[MACE-MPA-0 (machine-learned potential)] Sc2GeO in P63/mmc: bulk modulus B0 = 121 GPa
[hybrid DFT (HSE06)] tetragonal HfRhNiZn in I-4m2: bulk modulus B0 = 176 GPa
[DFT (PBEsol)] tetragonal Ca₃ZnO₄ in I4/mmm: bulk modulus B0 = 125 GPa
[DFT (PBEsol)] tetragonal SrMg₂Sn₂ in I4/mmm: bulk modulus B0 = 42 GPa
[DFT (PBEsol)] orthorhombic YZr₃ in Pmm2: bulk modulus B0 = 79 GPa
[DFT (PBEsol)] In2GaSb3 in P3m1: bulk modulus B0 = 45 GPa
[DFT (PBEsol)] tetragonal Zr₄AlSn in I422: bulk modulus B0 = 110 GPa
[PET-OMat-S (machine-learned potential)] rhombohedral BaHgS₂ in R-3m: bulk modulus B0 = 26 GPa
[PET-OMat-S (machine-learned potential)] rhombohedral BaPt₂In in R-3m: bulk modulus B0 = 48 GPa
[DFT (PBEsol)] trigonal Ru₂CuAl₉ in P-3m1: bulk modulus B0 = 138 GPa
[hybrid DFT (HSE06)] inverse Heusler Mn₂FeGa in F-43m (remark: doubtful): bulk modulus B0 = 75 GPa
[DFT (PBEsol)] KLiZnSe2 in I-4m2: bulk modulus B0 = 30 GPa
[MACE-MPA-0 (machine-learned potential)] monoclinic Mn₂FeCoAs₈ in C2/m: bulk modulus B0 = 111 GPa
[PET-OMAD-S (machine-learned potential)] orthorhombic Hf₃ZrCN₃ in Pmm2: bulk modulus B0 = 248 GPa
[MACE-MPA-0 (machine-learned potential)] cubic TaFeIrZn in F-43m: bulk modulus B0 = 223 GPa
[DFT (PBEsol)] orthorhombic Ta₄WMoPt₂ in Amm2: bulk modulus B0 = 252 GPa
[DFT (r2SCAN)] monoclinic Ca₃LaPd₂Zn₄ in C2: bulk modulus B0 = 56 GPa
[MACE-MPA-0 (machine-learned potential)] monoclinic SrInClBr₂ in P2₁/m: bulk modulus B0 = 15 GPa
[DFT (PBEsol)] Y2Ir2Zn in Immm: bulk modulus B0 = 133 GPa
[DFT (r2SCAN)] tetragonal TiVRu₂ in P4/mmm: bulk modulus B0 = 251 GPa
[HSE06+D3(BJ)] monoclinic Ca₂O₂BrCl in C2/m: bulk modulus B0 = 32 GPa
[MACE-MPA-0 (machine-learned potential)] hexagonal SrMg₅ in P6/mmm: bulk modulus B0 = 27 GPa
[MACE-MPA-0+D3(BJ) (machine-learned potential)] trigonal Hf₃S₄Se₂ in P3m1: bulk modulus B0 = 39 GPa
[MACE-MPA-0 (machine-learned potential)] hexagonal Ta₂P₃ in P-6m2: bulk modulus B0 = 143 GPa